Formula; Symmetry; Case; Method; Remark; Result
Ni2Cu3; -; film, in (001) orientation,, about 12 Å thick ({110} on the underlying cubic axes), with Ag for the outermost Cu; DFT (PBEsol); -; WF 4.60 eV
TiMo6; P-1; neutral C interstitial, 28-atom cell, Ti-rich; DFT (PBE); doubtful: it includes the strain energy of another functional's geometry; defect formation energy 0.86 eV
MnSbS2Br(010) slab; C2/m; 5.7 Å film; DFT (PBE); doubtful: it includes the strain energy of another functional's geometry; E_surf 0.52 J/m^2
Pd5InAs; P4/mmm; As_{i}^{0}, 28-atom cell, from the pure elements; DFT (PBE); doubtful: it includes the strain energy of another functional's geometry; defect formation energy 2.91 eV
ordered Ga0.5Al0.5Sb0.5As0.5; I212121; -; PET-MAD-S 1.6 (machine-learned potential); -; mean atomic volume 25.9 Å3/atom
HfPtSi; Pnma; Vac_{Si}^{0}, 24-atom cell, from the pure elements; DFT (PBE); -; defect formation energy 2.65 eV
Hf3C2N(010) slab; Immm; 4.6 Å film; SevenNet-0 (machine-learned potential); -; E_surf 1.49 J/m^2
Li2AgCd(100) slab; F-43m; 9.2 Å film; DFT (PBEsol); -; E_surf 0.84 J/m^2